Simulation summary

- clean (10-10) surface of GaN following HBr adsorption to a coverage of 2.0 molecules/nm², cell area 0.99 nm²: r2SCAN+rVV10 (remark: from a provisional projection) Br-Ga ICOHP (avg.), added Br attached to 1 Ga -6.34 eV, ICOBI_avg (Br–Ga) for added Br with 1 Br–Ga bonds 0.88